Calculated properties

formula, case, method, remark, T_min of the ALD window (scan range 50–400 °C) [°C]
"(211)-oriented Ir coated with Ir by thermal ALD (CpIr(C4H6), then O₃, then H₂)", "doses: 10 Pa for 2 s then 100 Pa for 10 s then 100 Pa for 10 s, with 5 s purges", a mean-field microkinetic model on optB88-vdW//rev-vdW-DF2 (worse than guessing on published processes), "this model missed its lab check; every site acts as a step edge in the model; the precursor already loosens a ligand as it lands; the model has no sink for the precursor's carbon, so any that stays limits growth", 150